Calculated properties

- hydroxylated monoclinic HfO2(001), with 7.6 bridging OH per nm², N atom (bonded to 2 C and Hf; one of 2 alike) of intact adsorbed HfCp(NMe2)3, coverage 0.95 per nm²: r²SCAN on r²SCAN+rVV10 geometries (remark: partly dissociated, with a bond stretched by over 18%; at best metastable, as a reacted form is lower) Bader charge of N (ground state) -1.26 e, Bader charge of N (with the core hole, counting its charge) -1.19 e, adsorbate's gain of Bader electrons with the core hole (which overstates the charge transfer) 0.15, range of the initial-state N 1s shifts over the like atoms (highest less lowest) 0.09 eV
- bare (0001) face of beta-Si3N4, surface N atom (bonded to 2 Si, and to C of the adsorbate; 0.3 Å below the adsorbate-free surface's top heavy atom) beside intact adsorbed hexafluorobutadiene, adsorbate coverage of 0.67 per nm²: r²SCAN on r²SCAN+rVV10 geometries (remark: the surface is metastable, as it has a lower form; at best metastable, as a reacted form is lower) Bader charge of N (ground state) -1.89 e, Bader charge of N (with the core hole, counting its charge) -1.51 e